Calculated properties

Ta4Co3Ir3Al6 in C2; GGA-PBEsol; formation energy: -0.34 eV per atom